Compound & System & Functional & Remark & Result \\
\hline
zb-AlN:Mg,Ge with Mg on 12.5% and Ge on 12.5% of cation sites & σ = 0, single SQS configuration, Al$_{36}$Mg$_{6}$Ge$_{6}$N$_{48}$ & r2SCAN+rVV10 & - & cell volume normalized per cation site 21.44 Å^3 \\
zinc blende Al0.75Sc0.25N with Si on 8.33% of the cation sites and C on 8.33% of the anion sites & stress-free, one quasi-random Al32Sc12Si4C4N44 cell & r2SCAN+rVV10 & - & cell volume normalized per cation site 22.61 Å^3 \\
La,V-codoped polar orthorhombic HfO$_{2}$ (Pca2₁) with 3.12% La and 3.12% V on the cation sites & zero pressure, single Hf$_{30}$LaVO$_{64}$ SQS realization, uniform (no nucleation or domain walls) switching through the tetragonal phase & r2SCAN+rVV10 & the tetragonal structure is distorted & volume per cation at the transition state 33.73 Å^3; calculated VBM–CBM gap (at the transition state) 2.34 eV \\
wurtzite AlN with Sr on 8.33% of the cation sites and Zr on 8.33% of the cation sites & stress-free, one quasi-random Al40Sr4Zr4N48 cell, lowest unconstrained path found for polarization reversal in 48 formula units & r2SCAN+rVV10 & - & volume per cation at the transition state 23.16 Å^3; transition-state c/a ratio 1.579; calculated VBM–CBM gap (at the transition state) 2.33 eV \\
Al,Y-codoped polar orthorhombic (Pca2_1) HfO$_{2}$ with Al on 3.12% and Y on 3.12% of the cation sites and compensating vacancies on 1.56% of the O sites & zero stress, single Hf$_{30}$AlYO$_{63}$ SQS, lowest-energy unconstrained switching path found, 32 f.u. reversed & r2SCAN+rVV10 & - & volume per cation at the transition state 33.41 Å^3; calculated VBM–CBM gap (at the transition state) 4.67 eV \\
rock-salt Zn$_{0.67}$Mg$_{0.33}$O with 4.17% Al substitution and 2.08% compensating cation vacancies (both per cation site) & σ = 0, single SQS configuration, Zn$_{29}$Mg$_{16}$Al$_{2}$O$_{48}$ & r2SCAN+rVV10 & - & cell volume normalized per cation site 18.83 Å^3 \\
orthorhombic (oIII, Pca2_1) HfO$_{2}$ with 1.56% of its oxygen sites left vacant without charge compensation & coherent with the polar phase's (001) plane at 0% biaxial strain, in its own energetically preferred orientation, Hf$_{32}$O$_{63}$ simulation cell & r2SCAN+rVV10 & - & cell volume normalized per cation site 33.02 Å^3; mean of the two in-plane normal stresses (positive in tension) 0.0 GPa \\
layered hexagonal (held flat) ZnO with S on 8.33% of the anion sites & stress-free, Zn48O44S4 cell & r2SCAN+rVV10 & - & cell volume normalized per cation site 23.62 Å^3; c-to-a ratio 1.335 \\
ZrO$_{2}$:Se in the polar Pca21 orthorhombic phase, 3.12% anion-site substitution & polar–spacer layer exchange pathway, uniform ferroelectric switching in a Zr$_{32}$O$_{62}$Se$_{2}$ supercell at zero stress & r2SCAN+rVV10 & - & volume per cation at the transition state 35.58 Å^3; calculated VBM–CBM gap (at the transition state) 2.39 eV \\
polar orthorhombic (Pca21) Hf$_{0.5}$Zr$_{0.5}$O$_{2}$ with Al on 3.12% of the cation sites and H on 1.56% of the anion sites & σ = 0, single SQS configuration, Zr$_{16}$Hf$_{15}$AlO$_{63}$H & r2SCAN+rVV10 & - & cell volume normalized per cation site 33.27 Å^3; mean polar displacement of the anions from their fluorite sites 0.276 Å \\
t-phase HfO$_{2}$ (P42/nmc) with 12.5 cation % La filled layer by layer into adjacent cation planes stacked along [010] of the polar phase and compensating vacancies at 3.12% of the O positions & Hf$_{28}$La$_{4}$O$_{62}$ supercell, zero stress & r2SCAN+rVV10 & the tetragonal cell is distorted, and is tetragonal only on average & cell volume normalized per cation site 34.13 Å^3 \\
Hf$_{0.5}$Zr$_{0.5}$O$_{2}$ in the polar orthorhombic Pca2_1 phase & (011) film, biaxial strain ε = -1%, one Hf$_{16}$Zr$_{16}$O$_{64}$ quasirandom cell, lowest-lying unconstrained +P to −P path found, 32 f.u. & r2SCAN+rVV10 & - & volume per cation at the transition state 33.54 Å^3; calculated VBM–CBM gap (at the transition state) 4.65 eV \\
Hf$_{0.5}$Zr$_{0.5}$O$_{2}$:Ce (Pca2₁, Ce on 12.5% of cation sites) & ε = -2% (biaxial), (111) film, Hf$_{14}$Zr$_{14}$Ce$_{4}$O$_{64}$ SQS supercell, uniform P reversal, spacer and polar layers trading places & r2SCAN+rVV10 & - & volume per cation at the transition state 34.20 Å^3; calculated VBM–CBM gap (at the transition state) 2.53 eV \\